DFT results

low-density non-crystalline InGaZnO4 (mass density 4.75 g/cm³), O atom (bonded to 2 In, 1 Ga and 1 Zn; 2.84 Å from the defect) at an O vacancy holding two H (charge 0; as two H on metals; the missing O was bonded to 1 In and 3 Zn; nearest metals Zn at 1.9 Å, In at 2.0 Å, Zn at 2.1 Å, Zn at 2.9 Å and Zn at 3.1 Å); LAK on r²SCAN geometries (remark: such values missed their lab check; a learned potential made the glass); electric quadrupole coupling constant C_Q of the O-17 nucleus: 3.22 MHz